formula, functional, remark, log10 of the desorption rate constant in s⁻¹ at 200 °C, log10 of the desorption rate constant in s⁻¹ at 300 °C, log10 of the desorption rate constant in s⁻¹ at 400 °C
adsorbed MoOBr2 on Mo(111), detailed balance with unit sticking on r2SCAN+rVV10//rev-vdW-DF2, the same calculation in rev-vdW-DF2 missed its lab check on binding energies, -54.4, -41.7, -32.7
cyclo[C(CH2CH3)CH2CH2CH2CH2CH] adsorbed on Ru(10-15), detailed balance with unit sticking on r2SCAN+rVV10//rev-vdW-DF2, the same calculation in rev-vdW-DF2 missed its lab check on binding energies, -9.2, -4.4, -1.1
adsorbed BH2Cl on Rh(211), detailed balance with unit sticking on RPBE//rev-vdW-DF2, the same calculation in rev-vdW-DF2 missed its lab check on binding energies, -0.1, 2.9, 4.9
SiBr3CH3 adsorbed on Mo/Si-terminated tetragonal MoSi2(110), detailed balance with unit sticking on r2SCAN+rVV10//rev-vdW-DF2, the same calculation in rev-vdW-DF2 missed its lab check on binding energies, -5.4, -1.5, 1.2
cyclo-CH2CH2CH2CH2CH2CH2CH2CH2 adsorbed on Ir(211), detailed balance with unit sticking on rev-vdW-DF2, this method missed its lab check on binding energies, 6.3, 8.1, 9.3
SiH3I adsorbed on the (111) facet of CoSi2 with Si as the terminating layer, detailed balance with unit sticking on rev-vdW-DF2, this method missed its lab check on binding energies, 11.9, 12.4, 12.8